Calculated properties

Ag3BiS3 (R3c) | r²SCAN + spin-orbit coupling (remark: The undoped crystal's own electrons and holes change the coefficient by 10 μV/K or more up to 10¹⁸ per cm³ at 900 K, and the second set's often at heavier doping and lower temperature too. Those values hang on the gap, and on giving electrons and holes the same relaxation time. r2SCAN usually makes a gap too narrow. HSE06 gives these bands a gap of 1.28 eV) | thermoelectric power of the undoped crystal at 600 K with density-of-states scattering: 551 μV K⁻¹ | thermoelectric power of the undoped crystal at 900 K with density-of-states scattering: 400 μV K⁻¹